Computed values

With HSE06 hybrid DFT, we obtain for ZnSeO3 in Pnma an ε_∞ of 3.86, a lowest zone-center optical phonon frequency of 81 1/cm and a max. Gamma-point phonon frequency (incl. LO/TO splitting) of 839 1/cm.

Calculations on Cs4BaI6 in C2/m with r2SCAN meta-GGA yield an ε_∞ of 2.69.

Calculations on Na2MgSiS4 in I-42m with r2SCAN meta-GGA yield an ε_∞ of 4.20, a min. optical phonon freq. of 75 1/cm, a max. Gamma-point phonon frequency (incl. LO/TO splitting) of 555 1/cm and a frequency of Na vibrating in phase with its periodic images of 129 1/cm.

With r2SCAN meta-GGA, we obtain for Li3NbS4 in P-43m an ε_∞ of 2.96, a lowest zone-center optical phonon frequency of 94 1/cm, a max. Gamma-point phonon frequency (incl. LO/TO splitting) of 490 1/cm and a mean infrared-active phonon frequency of 383 1/cm.

With r2SCAN meta-GGA, we obtain for Cs2K8U5O20 in C2/m an ε_∞ of 3.66.

With r2SCAN meta-GGA, we obtain for CaRe2O8 in I-4 an ε_∞ of 3.11, a lowest zone-center optical phonon frequency of 80 1/cm and a max. Gamma-point phonon frequency (incl. LO/TO splitting) of 994 1/cm.

Calculations on Cs3Na3Lu2F12 in Ia-3d with r2SCAN meta-GGA yield an ε_∞ of 2.00, a lowest zone-center optical phonon frequency of 30 1/cm and a max. Gamma-point phonon frequency (incl. LO/TO splitting) of 474 1/cm.

Calculations on KGe2SiP3 in Pmc2_1 with r2SCAN meta-GGA yield an ε_∞ of 7.15.

Calculations on Ca2LuAgSe4 in Cmmm with r2SCAN meta-GGA yield an ε_∞ of 6.38.

When PbI2 (2H, P-3m1) is measured, the electronic permittivity is 5.9 (along c). With r2SCAN meta-GGA, we obtain for 4H-PbI2 an ε_∞ of 5.60.

With HSE06 hybrid DFT, we obtain for ZrB2O4F2 in Fmm2 an ε_∞ of 2.63, a lowest zone-center optical phonon frequency of 54 1/cm and a max. Gamma-point phonon frequency (incl. LO/TO splitting) of 1566 1/cm.

Calculations on BiSb3O6 in P-1 with r2SCAN meta-GGA yield an ε_∞ of 5.18.

With r2SCAN meta-GGA, we obtain for CaTaO2N in P212121 an ε_∞ of 6.28.

Calculations on Li3ClF6 in Cm with HSE06 hybrid DFT yield an ε_∞ of 2.16, a lowest zone-center optical phonon frequency of -57 1/cm and a max. Gamma-point phonon frequency (incl. LO/TO splitting) of 761 1/cm.

With r2SCAN meta-GGA, we obtain for Ba3Lu2O5Te in P4/mmm an ε_∞ of 4.68, a lowest zone-center optical phonon frequency of 31 1/cm and a max. Gamma-point phonon frequency (incl. LO/TO splitting) of 746 1/cm.

With r2SCAN meta-GGA, we obtain for K3NaP2O6F2 in P-3m1 an ε_∞ of 2.21.

Calculations on CsNbMoO6 in Ima2 with r2SCAN meta-GGA yield an ε_∞ of 4.62, a lowest zone-center optical phonon frequency of 44 1/cm, a max. Gamma-point phonon frequency (incl. LO/TO splitting) of 954 1/cm and a mean infrared-active phonon frequency of 102 1/cm.

Calculations on K2Sr(CO3)2 in R-3m with r2SCAN meta-GGA yield an ε_∞ of 2.41, a min. optical phonon freq. of 71 1/cm, a max. Gamma-point phonon frequency (incl. LO/TO splitting) of 1548 1/cm and a 1/ε_∞ − 1/ε_0 of 0.262.

With r2SCAN meta-GGA, we obtain for BaSiN2 in Cccm an ε_∞ of 4.80, a lowest zone-center optical phonon frequency of 63 1/cm, a max. Gamma-point phonon frequency (incl. LO/TO splitting) of 1114 1/cm and a mean infrared-active phonon frequency of 124 1/cm.

Calculations on HgV2O6 in C2/m with r2SCAN meta-GGA yield an ε_∞ of 4.99, a lowest zone-center optical phonon frequency of 74 1/cm, a max. Gamma-point phonon frequency (incl. LO/TO splitting) of 1010 1/cm, a total width of the hyperbolic bands of 599 1/cm and a wavenumber of the lowest infrared-active vibration of 78 1/cm.

Calculations on NaMgAlF6 in R3 with r2SCAN meta-GGA yield an ε_∞ of 1.86, a min. optical phonon freq. of 13 1/cm and a max. Gamma-point phonon frequency (incl. LO/TO splitting) of 724 1/cm.

Measurements on AgCl (Fm-3m) find an electronic permittivity of 4.04 (NaCl type). Calculations on rock-salt AgCl in Fm-3m with r2SCAN meta-GGA yield an ε_∞ of 4.52, a min. optical phonon freq. of 115 1/cm, a max. Gamma-point phonon frequency (incl. LO/TO splitting) of 179 1/cm and a frequency of Ag vibrating in phase with its periodic images of 70 1/cm.

Calculations on Na3Mg2TaO6 in C2/m with r2SCAN meta-GGA yield an ε_∞ of 3.20, a lowest zone-center optical phonon frequency of 157 1/cm and a max. Gamma-point phonon frequency (incl. LO/TO splitting) of 711 1/cm.

Calculations on brannerite-type MgV2O6 in C2/m with r2SCAN meta-GGA yield an ε_∞ of 4.93.